K2Cu4Sc4S9 (C2/m, no. 12) | r2SCAN | energy offset between the first and second valence bands 0.08 eV